{"formula": "AgGa2PSe2", "sg": "I-4m2", "xc": "PET-MAD-S 1.6 (machine-learned potential)", "remark": "without LO-TO splitting", "ω_max(Γ) [cm^-1]": 357}
{"formula": "GaAgCa₂", "sg": "No. 225", "xc": "HSE12s", "frequency of the lowest Γ-point optical mode (negative values denote imaginary frequencies) [cm^-1]": 62.49}
{"formula": "WCu5", "sg": "P-62m", "xc": "DFT-PBEsol", "electronic DOS in a window of about ±0.2 eV centered on the Fermi energy [states/eV per atom]": 0.404, "arithmetic mean of the Voigt and Reuss shear moduli [GPa]": 68.59, "Young's modulus (Voigt–Reuss–Hill average) [GPa]": 184.2, "C11 [GPa]": 308.3, "C12 [GPa]": 176.3, "C13 [GPa]": 114.4}
{"formula": "Cd₅BeS₄Se₂", "sg": "No. 8", "xc": "HISS", "calculated minimum direct energy gap [eV]": 2.515}
{"formula": "PtNbSi", "sg": "No. 186", "case": "fixed HfPtSi cell", "xc": "DFT-PBEsol", "out-of-plane (c-axis) ρλ product [10⁻¹⁶ Ω m²]": 13.30}
{"formula": "PbSrSSe", "sg": "No. 123", "xc": "r²SCAN0", "calculated minimum direct energy gap [eV]": 2.280}
{"formula": "GaAcBaO₄", "sg": "No. 107", "xc": "DFT-PBEsol", "average electron effective mass [m0]": 0.51}
{"formula": "CaSrF₄", "sg": "No. 129", "case": "2/2 superlattice", "xc": "DFT (LDA)", "cell volume per atom [Å³ per atom]": 13.8}
{"formula": "SnPt3Te8", "sg": "C2/m", "xc": "rev-vdW-DF2", "electronic DOS in a window of about ±0.4 eV centered on the Fermi energy [states/eV per atom]": 0.394}
{"formula": "Ga₂VF₄", "sg": "No. 139", "xc": "DFT-PBEsol", "C44 [GPa]": 14.98, "maximum local spin moment [Bohr magnetons]": 1.622, "Poisson's ratio (Voigt–Reuss–Hill average)": 0.282, "longitudinal wave velocity of the polycrystalline aggregate [km/s]": 5.282, "transverse acoustic velocity vT in polycrystalline form [km/s]": 2.912, "Debye temperature (elastic) [K]": 376.1}
{"formula": "TaFeF₆", "sg": "No. 225", "case": "under uniaxial strain of -1% in the [001] direction", "xc": "DFT (r2SCAN)", "cell volume per atom [Å³ per atom]": 16.3}
{"formula": "SnPtLa", "sg": "No. 187", "case": "ε_biax = -3.6% in the (112̄0) plane", "xc": "hybrid DFT (HSE06)", "remark": "without LO-TO splitting", "ω_max(Γ) [cm^-1]": 181}